First-principles data

| Crystal | Case | Functional | Shortest bond length from Ce to the ligand's phosphoryl O [Å] | Longest bond length from Ce to the ligand's phosphoryl O [Å] | Bond length from Ce to hydroxide [Å] | Shortest bond length from Ce to water [Å] | Longest bond length from Ce to water [Å] |
|---|---|---|---|---|---|---|---|
| [Ce(C2H5O7P2)(OH)(H2O)4](aq) | dodecahedral, singlet, ligand bound by 3 phosphoryl O, protonated at alcohol O and phosphoryl O; ligand, in any protonation state: 1-hydroxyethane-1,1-diphosphonate | B3LYP-D4/C-PCM with no outer waters | 2.318 | 2.416 | 2.107 | 2.516 | 2.564 |